First-principles data

DFT (PBEsol) predicts that SnGeS4 (P2221) (2 + 2 superlattice) has an average high-frequency dielectric constant of 6.009 and a static refractive index n(0) averaged over directions of 2.451.
DFT (r2SCAN) predicts that Ir4GaSn2Pb (P-6m2) (1 + 1 superlattice) has a V/N of 19.2 Å3/atom.